Computed values

When a Ga atom (bonded to 5 O; to 6 O without the defect; 1.75 Å from the defect) at an O vacancy (charge 0; the missing O was bonded to 3 Ga; nearest metals Ga at 1.6 Å, Ga at 1.7 Å, Ga at 1.8 Å, Ga at 3.2 Å and Ga at 3.4 Å) in Ga2O3 in the amorphous phase is calculated with LAK on r2SCAN geometries (remark: such values missed their lab check; a learned potential made the glass), the ⁷¹Ga quadrupolar coupling constant C_Q is -9.8 MHz.